Q: What does DFT (PBEsol) give for the (1 0 0) As₃GaIn₂ surface (I-4m2, no. 119) (film thickness 6.3 Å)?
A: The EA is 4.67 eV.

Q: What does PBEsol+D3 give for a freestanding sheet of InTe (P6₃/mmc, no. 194) (1L nanosheet)?
A: The EA is 3.69 eV.

Q: What does DFT-LDA give for a freestanding sheet of CrSiTe₃?
A: The EA is 4.71 eV.

Q: What does HSE06 hybrid DFT give for the (0 1 0) Cd₅Se₂Te₃ surface (Cm, no. 8) (film thickness 6.9 Å)?
A: The EA is 3.74 eV.

Task: estimate the DFT (PBE) result for the (311) surface of cubic SrF2 (Fm-3m) (13.9 Å film) (remark: doubtful: the cell's symmetry or starting geometry may have kept it from a lower structure).
Answer: EA 1.48 eV

Task: estimate the DFT-LDA result for the (10-10) Al₃AsIn₃P₃Sb₂ surface (P31m, no. 157) (film thickness 18.9 Å).
Answer: EA 4.25 eV

Task: estimate the DFT (PBEsol) result for the (11-20) surface of InAl4P5 (R3m) (3.9 Å film).
Answer: EA 3.81 eV

Task: estimate the DFT-LDA result for a freestanding sheet of Cl₄PdPt (Pc, no. 7) (1L nanosheet) (remark: doubtful).
Answer: EA 5.28 eV